Relaxed structures from a DFT study of these cases:
- trihydrido(trimethylamine)aluminium adsorbed on a full inhibitor layer of (dimethylamino)trimethylsilane (bound by SiMe3(NMe2) + H* → SiC3H9* + C2H7N; 2.8 per nm²) on amorphous SiO2 with 4.1 OH per nm²
- the reaction AlH3(NMe3) → AlH3* + NMe3 (AlH3(NMe3) = trihydrido(trimethylamine)aluminium) at a full inhibitor layer of (dimethylamino)trimethylsilane (bound by SiMe3(NMe2) + H* → SiC3H9* + C2H7N; 2.8 per nm²) on amorphous SiO2 with 4.1 OH per nm²
- the reaction O-[C3H9Si]* + AlH3(NMe3) → O-AlH2(NMe3)* + [C3H9Si]H (AlH3(NMe3) = trihydrido(trimethylamine)aluminium) at a full inhibitor layer of (dimethylamino)trimethylsilane (bound by SiMe3(NMe2) + H* → SiC3H9* + C2H7N; 2.8 per nm²) on amorphous SiO2 with 4.1 OH per nm²
- the reaction O-H* + AlH3(NMe3) → O-AlH2(NMe3)* + H2 (AlH3(NMe3) = trihydrido(trimethylamine)aluminium) at a full inhibitor layer of (dimethylamino)trimethylsilane (bound by SiMe3(NMe2) + H* → SiC3H9* + C2H7N; 2.8 per nm²) on amorphous SiO2 with 4.1 OH per nm²
- trihydrido(trimethylamine)aluminium adsorbed on a full inhibitor layer of (dimethylamino)trimethylsilane (bound by SiMe3(NMe2) + H* → SiC3H9* + C2H7N; 2.8 per nm²), less one molecule per cell, on amorphous SiO2 with 4.1 OH per nm²
- the reaction AlH3(NMe3) → AlH3* + NMe3 (AlH3(NMe3) = trihydrido(trimethylamine)aluminium) at a full inhibitor layer of (dimethylamino)trimethylsilane (bound by SiMe3(NMe2) + H* → SiC3H9* + C2H7N; 2.8 per nm²), less one molecule per cell, on amorphous SiO2 with 4.1 OH per nm²
- the reaction O-H* + AlH3(NMe3) → O-AlH2(NMe3)* + H2 (AlH3(NMe3) = trihydrido(trimethylamine)aluminium) at a full inhibitor layer of (dimethylamino)trimethylsilane (bound by SiMe3(NMe2) + H* → SiC3H9* + C2H7N; 2.8 per nm²), less one molecule per cell, on amorphous SiO2 with 4.1 OH per nm²
- the reaction O-[C3H9Si]* + AlH3(NMe3) → O-AlH2(NMe3)* + [C3H9Si]H (AlH3(NMe3) = trihydrido(trimethylamine)aluminium) at a full inhibitor layer of (dimethylamino)trimethylsilane (bound by SiMe3(NMe2) + H* → SiC3H9* + C2H7N; 2.8 per nm²), less one molecule per cell, on amorphous SiO2 with 4.1 OH per nm²

They can include metastable forms and reference structures, such as a clean host or a free molecule. Learned potentials proposed many of the starting structures, and made any amorphous part.

A slab (AlC15H54NO60Si33), relaxed in r2SCAN+rVV10 with the first 34 atoms held:
164
Lattice="12.0481 0 0 -0.1842 12.0409 0 0 0 30" pbc="T T F"
H 6.495 8.504 6
H 1.397 2.37 6.221
H 5.891 4.253 6.189
H 11.44 11.547 6.235
O 0.269 11.591 6.618
O 0.771 2.226 6.933
O 8.161 3.645 7.092
H 10.633 4.226 7.212
Si 6.606 3.958 7.436
Si 6.571 8.685 7.449
Si 0.771 0.764 7.654
O 7.192 10.182 7.744
H 2.94 4.14 7.884
Si 9.444 3.98 8.027
O 5.941 2.668 8.148
O 7.549 7.546 8.092
O 5.076 8.57 8.086
O 2.237 0.405 8.21
O 6.488 5.182 8.481
O 9.145 0.083 8.704
O 11.695 0.874 8.784
O 9.067 5.368 8.81
O 3.884 10.753 8.875
O 9.703 2.679 8.951
Si 7.654 6.183 8.968
Si 7.948 10.878 9.001
Si 3.326 0.06 9.346
Si 10.2 1.178 9.301
Si 4.285 9.267 9.312
O 8.806 9.659 9.647
O 2.968 8.441 9.835
O 6.863 11.426 10.101
O 5.329 9.28 10.562
O 2.308 11.819 10.685
Si 3.017 4.319 9.333
O 3.002 5.909 9.5
Si 5.355 2.518 9.649
O 4.467 1.167 9.665
O 4.383 3.751 9.991
O 1.801 3.631 10.153
O 7.373 6.433 10.558
Si 2.831 7.041 10.613
O 6.585 2.632 10.707
O 10.355 1.081 10.902
Si 9.214 9.477 11.211
O 1.394 6.808 11.348
O 10.688 10.068 11.427
O 11.77 3.274 11.571
O 4.115 7.058 11.619
O 9.101 3.174 11.75
Si 1.338 3.359 11.68
Si 7.128 11.473 11.703
O 9.038 7.971 11.753
Si 10.511 2.334 11.916
Si 7.639 2.449 11.909
Si 4.976 8.419 11.927
O 7.939 0.873 12.047
Si 7.692 7.087 12.02
Si 2.012 0.343 12.117
O 8.202 10.363 12.091
O 2.026 1.975 12.201
O 0.301 11.945 12.326
O 6.413 7.985 12.511
O 1.735 4.612 12.662
Si 11.399 10.709 12.729
O 5.896 11.236 12.719
Si 1.194 6.15 12.836
O 3.988 9.298 12.861
O 7.96 6.062 13.228
O 0.321 9.497 13.194
O 2.764 11.694 13.245
O 10.739 1.843 13.422
O 7.095 2.905 13.352
H 9.412 4.028 13.478
O 11.799 6.059 13.586
H 4.349 2.357 13.832
H 4.752 4.081 13.818
O 1.931 7.289 13.757
O 10.301 11.311 13.779
Si 3.381 10.352 13.927
Si 1.132 8.63 14.285
C 4.296 3.28 14.406
O 9.389 4.237 14.42
Si 5.961 11.351 14.357
Si 10.206 0.739 14.479
H 3.241 3.534 14.529
O 6.154 0.873 14.708
Si 7.288 2.018 14.709
Si 8.613 5.651 14.682
O 8.685 1.217 14.824
H 1.314 2.243 14.928
O 2.273 9.615 14.852
O 4.559 10.789 14.927
O 7.189 10.577 15.027
Si 11.369 6.634 15.08
O 9.77 6.762 15.057
O -0.009 8.119 15.303
H 0.155 3.385 15.627
O 10.988 0.704 15.862
C 0.919 2.643 15.867
O 6.774 2.978 15.928
O 7.629 5.514 15.925
Si 5.057 3.204 16.102
H 2.802 6.995 16.138
H 9.471 8.818 16.139
H 1.751 11.661 16.2
O -0.088 5.807 16.342
H 9.98 10.494 16.349
H 1.734 3.154 16.375
H 5.248 5.668 16.465
H 3.612 5.038 16.563
Si 7.55 10.308 16.637
H 4.389 0.875 16.7
H 6.316 8.145 16.678
C 9.304 9.723 16.721
Si 0.162 1.246 16.831
C 4.646 4.848 16.86
C 2.378 7.271 17.102
H 2.147 8.338 17.073
H 5.286 9.501 17.14
C 1.156 11.87 17.09
C 4.388 1.851 17.185
H 9.23 3.593 17.182
Al 7.785 4.271 17.224
C 6.288 9.078 17.248
H 0.599 10.96 17.333
H 8.331 0.577 17.365
H 6.593 0.299 17.538
H 3.356 2.088 17.455
H 8.22 7.354 17.525
Si 0.863 6.315 17.63
C 7.391 11.876 17.635
H 9.78 6.567 17.731
H 9.578 9.525 17.761
H 2.033 0.025 17.911
H 4.693 4.851 17.947
H 3.163 7.13 17.85
H 4.967 1.798 18.109
H 2.06 4.171 18.184
C 8.87 6.868 18.242
H 10.722 2.508 18.346
H 6.732 3.663 18.282
H 11.527 8.297 18.256
H 6.44 8.845 18.305
C 11.439 1.694 18.462
C 1.301 4.809 18.635
H 6.284 6.554 18.711
H 7.531 11.636 18.693
H 10.896 0.824 18.844
H 0.415 4.201 18.817
N 8.194 5.681 18.768
C -0.023 7.484 18.787
H 9.118 7.564 19.052
H 0.14 1.97 19.207
H 10.007 4.75 19.265
C 6.95 6.093 19.438
H 11.307 7 19.447
H 0.751 7.931 19.419
H 1.686 5.139 19.604
C 9.055 4.989 19.737
H 6.463 5.217 19.86
H 8.572 4.06 20.043
H 7.172 6.818 20.232
H 9.228 5.62 20.618

A slab (AlC12H47O60Si33), relaxed in r2SCAN+rVV10 with the first 34 atoms held:
153
Lattice="12.0481 0 0 -0.1842 12.0409 0 0 0 30" pbc="T T F"
H 6.495 8.504 6
H 1.397 2.37 6.221
H 5.891 4.253 6.189
H 11.44 11.547 6.235
O 0.269 11.591 6.618
O 0.771 2.226 6.933
O 8.161 3.645 7.092
H 10.633 4.226 7.212
Si 6.606 3.958 7.436
Si 6.571 8.685 7.449
Si 0.771 0.764 7.654
O 7.192 10.182 7.744
H 2.94 4.14 7.884
Si 9.444 3.98 8.027
O 5.941 2.668 8.148
O 7.549 7.546 8.092
O 5.076 8.57 8.086
O 2.237 0.405 8.21
O 6.488 5.182 8.481
O 9.145 0.083 8.704
O 11.695 0.874 8.784
O 9.067 5.368 8.81
O 3.884 10.753 8.875
O 9.703 2.679 8.951
Si 7.654 6.183 8.968
Si 7.948 10.878 9.001
Si 3.326 0.06 9.346
Si 10.2 1.178 9.301
Si 4.285 9.267 9.312
O 8.806 9.659 9.647
O 2.968 8.441 9.835
O 6.863 11.426 10.101
O 5.329 9.28 10.562
O 2.308 11.819 10.685
Si 3.002 4.305 9.324
O 3.009 5.9 9.462
O 4.465 1.165 9.663
Si 5.348 2.523 9.654
O 4.363 3.746 9.986
O 1.783 3.606 10.131
O 7.282 6.469 10.508
Si 2.831 7.023 10.577
O 6.531 2.653 10.753
O 10.313 1.106 10.909
Si 9.211 9.48 11.219
O 1.376 6.774 11.264
O 11.727 3.269 11.533
Si 1.293 3.323 11.65
O 4.108 7.036 11.595
O 10.7 9.976 11.556
O 8.992 7.967 11.715
Si 7.114 11.483 11.721
O 9.018 3.198 11.754
Si 10.429 2.387 11.913
Si 7.651 7.086 11.946
Si 4.962 8.397 11.907
Si 7.575 2.477 11.971
Si 1.965 0.316 12.106
O 7.878 0.894 12.064
O 8.226 10.397 12.094
O 1.989 1.945 12.195
O 0.253 11.926 12.281
O 6.393 7.97 12.525
O 1.7 4.575 12.627
Si 1.135 6.103 12.734
O 3.949 9.293 12.797
Si 11.399 10.709 12.817
O 5.931 11.2 12.798
O 7.948 5.94 13.022
O 2.635 11.596 13.273
O 10.682 1.91 13.423
O 7.007 2.874 13.434
O 11.695 6.065 13.381
O 0.384 9.581 13.387
O 1.886 7.212 13.671
Si 3.364 10.298 13.898
O 10.353 11.372 13.879
Si 1.115 8.489 14.326
Si 5.939 11.322 14.447
Si 10.185 0.822 14.508
Si 8.342 5.992 14.6
H 4.181 3.441 14.725
O 6.062 0.847 14.812
O 8.622 1.154 14.792
Si 7.219 1.968 14.78
H 1.54 2.101 14.756
H 5.106 4.944 14.831
O 9.652 6.949 14.759
Si 11.205 6.544 14.884
O 2.413 9.348 14.913
O 4.495 10.758 14.923
O 8.814 4.551 15.13
H 6.405 7.112 15.172
O 7.103 10.531 15.198
O -0.02 7.91 15.298
H 1.025 11.32 15.309
C 4.534 4.217 15.411
O 7.122 6.55 15.496
H 4.761 7.944 15.482
H 0.751 3.363 15.697
H 8.19 4.057 15.692
C 1.312 2.43 15.775
H 3.654 4.731 15.809
O 10.925 1.004 15.911
O 11.515 5.436 15.993
H 9.63 8.977 16.027
O 6.989 2.897 16.085
H 10.144 10.652 16.208
H 2.266 2.642 16.259
Al 3.468 8.379 16.335
C 1.008 11.506 16.382
Si 0.361 1.096 16.649
H 2.408 7.209 16.566
C 9.508 9.878 16.627
H 2.041 11.494 16.738
Si 5.563 3.494 16.782
Si 7.73 10.373 16.753
H 0.477 10.679 16.859
H 4.392 1.296 16.956
H 6.832 8.101 17.233
H 8.423 0.719 17.333
H 10.06 3.165 17.373
H 3.601 9.453 17.494
H 6.727 0.319 17.642
C 4.656 2.109 17.636
Si 11.301 5.321 17.646
H 6.666 5.552 17.617
H 9.873 9.662 17.635
C 6.813 9.078 17.716
C 7.564 11.979 17.684
H 8.995 4.501 17.808
H 9.759 7.244 17.885
H 5.775 9.36 17.899
H 1.318 3.968 18.003
C 9.975 4.058 17.995
H 3.731 2.505 18.067
C 6.079 4.743 18.053
H 11.44 7.761 18.08
H 1.609 5.699 18.192
C 10.728 6.964 18.305
C 0.9 4.893 18.397
C 0.113 1.339 18.474
H 5.241 1.695 18.46
H 5.189 5.187 18.508
H 7.306 8.978 18.688
H 7.793 11.788 18.737
H 11.487 0.564 18.85
H 11.754 2.306 18.753
H 6.659 4.272 18.85
H 1.072 1.215 18.985
H 9.997 3.751 19.044
H 10.612 6.911 19.391
H 0.809 4.786 19.482

A slab (AlC15H56NO60Si33), relaxed in r2SCAN+rVV10 with the first 34 atoms held:
166
Lattice="12.0481 0 0 -0.1842 12.0409 0 0 0 30" pbc="T T F"
H 6.495 8.504 6
H 1.397 2.37 6.221
H 5.891 4.253 6.189
H 11.44 11.547 6.235
O 0.269 11.591 6.618
O 0.771 2.226 6.933
O 8.161 3.645 7.092
H 10.633 4.226 7.212
Si 6.606 3.958 7.436
Si 6.571 8.685 7.449
Si 0.771 0.764 7.654
O 7.192 10.182 7.744
H 2.94 4.14 7.884
Si 9.444 3.98 8.027
O 5.941 2.668 8.148
O 7.549 7.546 8.092
O 5.076 8.57 8.086
O 2.237 0.405 8.21
O 6.488 5.182 8.481
O 9.145 0.083 8.704
O 11.695 0.874 8.784
O 9.067 5.368 8.81
O 3.884 10.753 8.875
O 9.703 2.679 8.951
Si 7.654 6.183 8.968
Si 7.948 10.878 9.001
Si 3.326 0.06 9.346
Si 10.2 1.178 9.301
Si 4.285 9.267 9.312
O 8.806 9.659 9.647
O 2.968 8.441 9.835
O 6.863 11.426 10.101
O 5.329 9.28 10.562
O 2.308 11.819 10.685
Si 2.988 4.307 9.331
O 3.007 5.901 9.485
O 4.475 1.163 9.666
Si 5.354 2.526 9.665
O 4.348 3.738 9.985
O 1.76 3.632 10.154
O 7.324 6.466 10.52
Si 2.852 7.033 10.595
O 6.515 2.696 10.799
O 10.356 1.103 10.902
Si 9.188 9.488 11.218
O 1.419 6.805 11.325
O 10.677 10.034 11.432
O 11.74 3.258 11.641
O 4.127 7.058 11.611
Si 1.305 3.335 11.684
Si 7.109 11.508 11.717
O 9.061 3.179 11.765
O 9.022 7.977 11.75
Si 4.999 8.405 11.932
O 7.938 0.905 11.957
Si 10.453 2.337 11.96
Si 7.61 2.475 11.977
Si 7.697 7.061 11.968
Si 1.998 0.337 12.099
O 8.182 10.382 12.106
O 2.019 1.963 12.206
O 0.29 11.919 12.27
O 6.43 7.935 12.526
O 1.729 4.584 12.662
Si 11.495 10.62 12.684
Si 1.191 6.118 12.783
O 5.907 11.37 12.802
O 4.058 9.283 12.916
O 8.031 5.886 13.01
O 0.481 9.42 13.033
O 2.722 11.629 13.2
O 10.708 1.719 13.429
O 11.73 6.11 13.386
O 7.129 2.798 13.501
O 1.94 7.182 13.784
Si 3.351 10.332 13.93
O 10.517 11.131 13.89
Si 1.16 8.558 14.219
Si 10.218 0.558 14.441
O 9.602 4.228 14.364
Si 8.669 5.561 14.461
Si 5.881 11.415 14.451
O 8.623 0.752 14.564
H 1.322 0.537 14.772
Si 7.436 1.845 14.805
Si 11.266 6.642 14.87
O 9.662 6.8 14.875
O 2.263 9.546 14.856
O 6.133 0.9 14.982
H 3.385 3.475 14.95
O 4.434 10.898 14.957
O -0.087 8.1 15.146
O 6.957 10.43 15.118
H 9.993 3.939 15.201
H 3.627 5.186 15.275
H 5.975 7.606 15.294
O 7.527 5.429 15.597
H 1.599 1.966 15.747
C 3.241 4.256 15.702
C 1.513 0.878 15.79
H 7.33 4.5 15.811
O 10.792 0.794 15.932
H 2.166 4.375 15.853
H 2.473 0.462 16.095
O 7.74 2.693 16.128
O 11.802 5.708 16.08
C 5.711 8.093 16.235
H 4.654 8.366 16.201
H 9.025 8.596 16.331
H 11.557 9.975 16.307
Si 6.777 9.589 16.544
H 2.626 6.774 16.717
Si 0.074 0.345 16.828
H 5.612 3.675 16.806
H 5.851 7.347 17.022
H 1.673 8.223 17.047
C 8.487 9.155 17.098
C -0.133 10.562 17.149
H 10.175 3.373 17.164
Si 4.2 3.807 17.239
H 9.043 10.072 17.311
H 4.086 1.331 17.398
Al 8.912 2.427 17.411
C 1.897 7.217 17.397
H 0.873 10.218 17.4
Si 0.344 6.204 17.564
H 4.961 10.958 17.566
C 5.989 10.7 17.827
H 10.816 8.091 17.879
H 6.564 11.624 17.936
H 2.612 2.053 18.042
C 3.695 2.162 17.989
H 6.953 4.803 18.045
H 8.466 8.552 18.009
H 11.269 10.347 18.002
H 8.925 0.972 18.053
H 1.349 3.981 18.087
H 8.633 5.276 18.299
H 4.536 6.067 18.265
H 2.375 7.316 18.374
C 0.014 1.116 18.52
H 0.021 2.201 18.526
C 0.626 4.655 18.544
C 11.115 7.218 18.459
H 11.723 4.125 18.594
C 4.188 5.092 18.608
H 6.234 2.563 18.683
H 10.216 6.643 18.686
C 7.778 4.775 18.751
H 5.974 10.2 18.8
H 11.166 0.768 19.039
H 4.078 2.062 19.008
N 8.137 3.371 19.04
H 3.195 5.222 19.036
H 0.881 0.766 19.088
H 4.847 4.761 19.415
H 11.529 7.579 19.406
C 6.952 2.619 19.497
H 0.955 4.875 19.562
H 7.489 5.289 19.674
H 7.255 1.609 19.769
H 10.019 3.945 19.788
C 9.17 3.337 20.094
H 9.499 2.308 20.244
H 6.495 3.115 20.36
H 8.762 3.731 21.03

A slab (AlC12H46NO60Si32), relaxed in r2SCAN+rVV10 with the first 34 atoms held:
152
Lattice="12.0481 0 0 -0.1842 12.0409 0 0 0 30" pbc="T T F"
H 6.495 8.504 6
H 1.397 2.37 6.221
H 5.891 4.253 6.189
H 11.44 11.547 6.235
O 0.269 11.591 6.618
O 0.771 2.226 6.933
O 8.161 3.645 7.092
H 10.633 4.226 7.212
Si 6.606 3.958 7.436
Si 6.571 8.685 7.449
Si 0.771 0.764 7.654
O 7.192 10.182 7.744
H 2.94 4.14 7.884
Si 9.444 3.98 8.027
O 5.941 2.668 8.148
O 7.549 7.546 8.092
O 5.076 8.57 8.086
O 2.237 0.405 8.21
O 6.488 5.182 8.481
O 9.145 0.083 8.704
O 11.695 0.874 8.784
O 9.067 5.368 8.81
O 3.884 10.753 8.875
O 9.703 2.679 8.951
Si 7.654 6.183 8.968
Si 7.948 10.878 9.001
Si 3.326 0.06 9.346
Si 10.2 1.178 9.301
Si 4.285 9.267 9.312
O 8.806 9.659 9.647
O 2.968 8.441 9.835
O 6.863 11.426 10.101
O 5.329 9.28 10.562
O 2.308 11.819 10.685
Si 3.006 4.302 9.33
O 3.028 5.897 9.475
O 4.472 1.161 9.662
Si 5.359 2.516 9.662
O 4.367 3.737 9.989
O 1.783 3.62 10.151
O 7.309 6.463 10.516
Si 2.858 7.028 10.583
O 6.528 2.645 10.787
O 10.35 1.098 10.9
Si 9.181 9.477 11.219
O 1.416 6.79 11.294
O 10.666 10.017 11.467
O 11.735 3.274 11.591
O 4.126 7.054 11.606
O 9.051 3.174 11.737
Si 1.301 3.326 11.672
O 9.014 7.964 11.739
Si 7.105 11.498 11.717
Si 10.453 2.353 11.933
Si 4.992 8.405 11.93
O 7.943 0.882 12.029
Si 7.612 2.458 11.976
Si 7.685 7.059 11.964
Si 1.975 0.314 12.107
O 8.163 10.36 12.102
O 1.981 1.942 12.207
O 0.274 11.879 12.284
O 6.421 7.936 12.526
O 1.726 4.575 12.653
Si 11.435 10.624 12.742
Si 1.191 6.113 12.754
O 5.881 11.347 12.774
O 4.038 9.285 12.899
O 8.023 5.889 13.005
O 0.365 9.41 13.19
O 2.675 11.617 13.243
O 10.726 1.77 13.406
O 11.729 6.107 13.356
O 7.113 2.831 13.477
O 1.943 7.179 13.745
Si 3.345 10.316 13.939
O 10.422 11.197 13.887
Si 1.155 8.517 14.278
O 9.516 4.191 14.372
Si 5.886 11.408 14.422
Si 10.258 0.652 14.473
Si 8.651 5.574 14.462
O 8.694 0.951 14.749
Si 7.395 1.925 14.816
O 6.148 0.896 14.925
Si 11.286 6.559 14.871
O 9.69 6.775 14.867
O 2.287 9.5 14.875
O 4.449 10.882 14.947
H 10.131 4.022 15.095
O 7.001 10.461 15.077
H 6.087 7.56 15.27
O 0.002 7.953 15.271
O 7.495 5.484 15.582
H 2.114 0.711 15.689
H 7.314 4.544 15.79
O 11.031 0.858 15.86
O 11.743 5.472 15.987
O 7.407 2.863 16.116
H 4.771 8.406 16.102
C 5.816 8.093 16.182
H 9.186 8.713 16.176
H 11.636 10.124 16.244
H 1.598 2.269 16.323
H 2.697 5.729 16.531
Si 6.892 9.58 16.488
C 1.695 1.21 16.568
H 2.221 7.399 16.837
Si 0.066 0.418 17.022
H 5.892 7.376 17.002
C 8.638 9.202 16.981
H 4.937 2.316 17.092
H 5.501 4.654 17.111
H 1.124 10.3 17.088
C 0.077 10.608 17.09
C 2.156 6.38 17.223
H 9.15 10.137 17.227
H 2.426 1.103 17.375
Si 0.399 5.809 17.473
H 5.075 10.908 17.537
Al 7.825 2.745 17.81
H 11.326 8.005 17.796
C 6.089 10.618 17.821
H 8.68 8.554 17.86
H 0.911 3.424 18.039
H 11.656 10.21 17.993
H 6.673 11.518 18.026
C 5.005 2.315 18.179
C 5.677 4.639 18.185
H 2.686 6.366 18.18
H 8.801 3.911 18.299
H 8.033 1.273 18.371
H 6.491 5.325 18.416
C 11.413 7.075 18.357
H 5.272 1.314 18.515
C 0.373 4.259 18.488
H 10.406 6.682 18.521
H 10.987 1.96 18.639
H 4.04 2.604 18.607
N 6.051 3.271 18.61
C 11.403 0.955 18.657
H 11.387 3.952 18.655
H 4.765 4.953 18.701
H 6.025 10.043 18.75
H 10.594 0.271 18.927
H 11.845 7.308 19.334
H 0.105 0.914 19.452
H 0.815 4.458 19.469
C 6.189 3.23 20.079
H 6.487 2.227 20.383
H 6.955 3.941 20.386
H 5.239 3.49 20.555

A slab (AlC12H48NO60Si32), relaxed in r2SCAN+rVV10 with the first 34 atoms held:
154
Lattice="12.0481 0 0 -0.1842 12.0409 0 0 0 27.5" pbc="T T F"
H 6.495 8.504 6
H 1.397 2.37 6.221
H 5.891 4.253 6.189
H 11.44 11.547 6.235
O 0.269 11.591 6.618
O 0.771 2.226 6.933
O 8.161 3.645 7.092
H 10.633 4.226 7.212
Si 6.606 3.958 7.436
Si 6.571 8.685 7.449
Si 0.771 0.764 7.654
O 7.192 10.182 7.743
H 2.94 4.14 7.884
Si 9.444 3.98 8.027
O 5.941 2.668 8.148
O 7.549 7.546 8.092
O 5.076 8.57 8.086
O 2.237 0.405 8.21
O 6.488 5.182 8.481
O 9.145 0.083 8.704
O 11.695 0.874 8.784
O 9.067 5.368 8.81
O 3.884 10.753 8.875
O 9.703 2.679 8.951
Si 7.654 6.183 8.968
Si 7.948 10.878 9
Si 3.326 0.06 9.347
Si 10.2 1.178 9.301
Si 4.285 9.267 9.312
O 8.806 9.659 9.647
O 2.968 8.441 9.835
O 6.863 11.426 10.101
O 5.329 9.28 10.562
O 2.308 11.819 10.685
Si 3.013 4.302 9.329
O 3.038 5.897 9.458
O 4.472 1.16 9.661
Si 5.358 2.515 9.658
O 4.374 3.739 9.99
O 1.795 3.618 10.152
O 7.287 6.454 10.515
Si 2.861 7.021 10.572
O 6.542 2.638 10.765
O 10.339 1.096 10.906
Si 9.214 9.475 11.208
O 1.418 6.783 11.271
O 10.698 10.009 11.479
O 11.738 3.272 11.561
O 4.14 7.04 11.586
Si 1.305 3.326 11.672
O 9.009 7.958 11.702
Si 7.117 11.471 11.72
O 9.045 3.18 11.752
Si 10.454 2.365 11.922
Si 7.67 7.078 11.942
Si 4.972 8.408 11.92
Si 7.603 2.458 11.972
Si 1.997 0.3 12.129
O 7.902 0.875 12.067
O 8.207 10.363 12.09
O 1.975 1.933 12.204
O 0.311 11.839 12.361
O 6.412 7.967 12.531
O 1.713 4.584 12.647
Si 1.187 6.13 12.744
Si 11.389 10.636 12.801
O 5.924 11.209 12.79
O 3.989 9.26 12.877
O 7.978 5.948 13.045
O 11.726 6.145 13.335
O 2.744 11.631 13.255
O 10.7 1.859 13.425
O 0.214 9.392 13.365
O 7.082 2.861 13.452
O 1.951 7.214 13.703
O 10.305 11.289 13.827
Si 3.357 10.296 13.952
Si 1.14 8.494 14.342
Si 5.938 11.314 14.437
Si 10.227 0.731 14.487
Si 8.343 6.166 14.619
O 9.699 7.059 14.698
O 6.105 0.838 14.823
O 8.682 1.118 14.823
Si 7.283 1.935 14.788
H 4.277 3.477 14.796
Si 11.229 6.575 14.848
H 6.639 7.569 14.806
H 5.185 4.993 14.888
O 2.268 9.516 14.88
O 4.522 10.738 14.959
H 1.901 1.853 15.103
H 0.78 3.223 15.224
O 7.12 10.503 15.157
O 7.107 6.923 15.347
O 8.736 4.809 15.393
O 0.117 7.804 15.394
C 4.639 4.252 15.477
H 8.074 4.157 15.714
O 11.061 0.794 15.839
C 1.324 2.47 15.799
H 3.76 4.741 15.906
O 11.392 5.361 15.901
H 10.587 4.823 15.96
O 7.087 2.9 16.071
H 9.941 10.092 16.338
H 2.027 3.003 16.443
H 9.209 8.493 16.479
Si 0.173 1.443 16.831
Si 5.699 3.534 16.828
Si 7.518 10.285 16.779
H 1.378 11.433 16.824
H 2.348 6.491 16.91
C 9.195 9.505 16.879
H 4.52 1.36 17.064
H 6.086 8.269 17.079
H 2.634 8.236 17.152
H 8.6 0.497 17.366
H 6.84 0.46 17.521
H 6.772 5.67 17.48
H 5.223 9.75 17.533
C 1.077 0.001 17.593
C 2.749 7.24 17.591
C 6.188 9.239 17.566
C 4.792 2.186 17.726
H 10.702 3.209 17.674
C 7.567 11.921 17.667
H 3.808 7.045 17.764
H 9.501 9.463 17.929
C 6.358 4.805 18.002
H 0.224 6.497 18.002
C 11.336 2.442 18.126
H 3.87 2.615 18.13
H 0.368 8.263 18.135
H 0.205 11.399 18.149
H 1.852 0.346 18.282
H 2.157 4.362 18.498
H 5.366 1.791 18.566
H 7.142 4.372 18.629
C 0.57 7.312 18.636
H 6.436 9.057 18.616
H 10.695 1.804 18.74
H 5.564 5.153 18.668
H 7.658 11.73 18.741
H -0.005 2.951 18.784
N 2.023 7.16 18.875
H 2.268 9.214 19.331
H 0.051 7.274 19.592
Al 2.381 5.361 19.738
C 2.494 8.237 19.769
H 3.569 8.138 19.909
H 3.911 5.531 20.183
H 1.997 8.145 20.734
H 1.277 5.32 20.895
